Compound, Case, Method, Remark, Result
pair of neutral Ne and S atoms in vacuum, lowest unrestricted SCF solution located, scalar-relativistic LDA, unlike r2SCAN's, net number of unpaired spins (0.2 Å apart) 0.00; net number of unpaired spins (0.25 Å apart) 0.00; net number of unpaired spins (0.3 Å apart) 0.00; net number of unpaired spins (1.8 Å apart) 0.00
hexafluorobutadiene adsorbed on amorphous InGaZnO4 with 6.9 OH per nm², "non-dissociative adsorption, θ = 0.86 nm⁻²", r2SCAN+rVV10, "electrons probably enter the slab's conduction band, so it's sensitive to the cell and method; a lower structure may have been missed; one small patch, and a learned potential made the glass; the surface is metastable, as it has a lower form; a bond of the surface opens", net Bader charge on the adsorbate 0.98 e; vacuum level shift on adsorption 0.38 eV